Computed values

r2SCAN+rVV10 gives Ni2Si(101) (Pnma) on top of Ti5Se4(110) (I4/m) an ideal work of separation (W_sep) of 1.82 J m-2, a minimum interfacial distance of 2.34 Å and a work function difference (Ni2Si minus Ti5Se4) of 1.35 eV.

r2SCAN+rVV10 gives Al(100) (Fm-3m) on top of HfC(100) (Fm-3m), coincidence cell 2 an ideal work of separation (W_sep) of 2.15 J m-2, a minimum interfacial distance of 2.02 Å and a work function difference (Al minus HfC) of 0.226 eV.

r2SCAN+rVV10 predicts that Sr2PdO3(001) (Immm) on top of GaAs(111)B (F-43m) has an ideal work of separation (W_sep) of 1.04 J m-2, a minimum interfacial distance of 1.82 Å and an interfacial dipole shift of -2.00 eV.

r2SCAN+rVV10 gives Pm-3m CuAu3(111) on Fm-3m Cu(111), fit 2 an ideal work of separation (W_sep) of 2.92 J m-2, a minimum interfacial distance of 2.41 Å and a work function difference (CuAu3 minus Cu) of 0.152 eV.

r2SCAN+rVV10 predicts that F-43m AlAs(100) on I4/mmm Rb2HgO2(001) has an ideal work of separation (W_sep) of 0.969 J m-2, a minimum interfacial distance of 1.81 Å and an interfacial dipole shift of 5.19 eV.

r2SCAN+rVV10 predicts that F-43m InP(110) on P63/mmc WSe2(0001) has an ideal work of separation (W_sep) of 0.266 J m-2, a minimum interfacial distance of 3.40 Å and an interfacial dipole shift of 0.104 eV.

r2SCAN+rVV10 predicts that BaSrTi2O6(100) (I4mm) [perovskite (110)] on top of BiInO3(100) (Pna21) has an ideal work of separation (W_sep) of 2.32 J m-2, a minimum interfacial distance of 1.89 Å and an interfacial dipole shift of -0.327 eV.

r2SCAN+rVV10 gives Cr(100) (Im-3m) on top of TaB(010) (Cmcm) an ideal work of separation (W_sep) of 4.05 J m-2, a minimum interfacial distance of 2.04 Å and a work function difference (Cr minus TaB) of -1.07 eV.

r2SCAN+rVV10 gives BaMgF4(010) (Cmc21) on top of AlAs(110) (F-43m) an ideal work of separation (W_sep) of 0.864 J m-2, a minimum interfacial distance of 1.89 Å and an interfacial dipole shift of -1.83 eV.

r2SCAN+rVV10 predicts that Fm-3m Pt(110) on R3m BaTiO3(11-20) (remark: this method failed a lab check: work of separation) has an ideal work of separation (W_sep) of 1.57 J m-2.

r2SCAN+rVV10 gives CoSi2(110) (Fm-3m) on top of TaRuSb(110) (F-43m) (remark: this method failed a lab check: work of separation) an ideal work of separation (W_sep) of 3.31 J m-2.

r2SCAN+rVV10 predicts that BaTiSi3O9(0001) (P-6c2) on top of ZnSe(111)A (F-43m) has an ideal work of separation (W_sep) of 1.20 J m-2, a minimum interfacial distance of 1.85 Å and an interfacial dipole shift of 1.28 eV.